bimolecular oxidative-addition reaction between Ru(CH2CHCHCH2)(CO)2(g) and CH4(g) producing RuH(CH2CHCHCH2)(CH3)(CO)2(g) by r2SCAN-D4//ωB97X-D3(BJ) (remark: the same calculation in ωB97M-V missed its lab check on activation energies) → H(TS) − ΣH(isolated starting reactants) at 298 K for step 2 of 2 on the singlet path 57.1 kJ mol⁻¹
the gas-phase ligand exchange Ru(CH3)Cp(CO)2 + Zn(C2H5)2 → Ru(C2H5)Cp(CO)2 + Zn(C2H5)(CH3) by r2SCAN-D4//ωB97X-D3(BJ) (remark: not checked against measurements; DFT didn't confirm the whole path; a lower saddle may exist; part of the path wasn't followed, so the barrier may be higher) → ΔH‡ (298 K, singlet, vs. separated reactants) 107.9 kJ mol⁻¹
the gas-phase oxidative addition RhCl(PF3) + GeH4 → RhH(GeH3)Cl(PF3) by PW6B95-D3(BJ)//ωB97X-D3(BJ) (remark: the same calculation in ωB97M-V missed its lab check on activation energies; a lower saddle may exist) → H(TS) − H(separated reactants) at 298 K for triplet step 2 of 2 46.6 kJ mol⁻¹
gas-phase reaction Hf(CH3O)(MeCp)2(CH3) + cyclo[OSiH2OSiH2OSiH2] → Hf(OSiH2OSiH2OSiH2CH3)(CH3O)(MeCp)2, second reactant: a molecular model of a siloxane ring of three Si; surface modeled: silica by PW6B95-D3(BJ)//ωB97X-D3(BJ) (remark: not checked against measurements; part of the path wasn't followed, so the barrier may be higher) → ΔH‡ (298 K, singlet, vs. separated reactants) 67.7 kJ mol⁻¹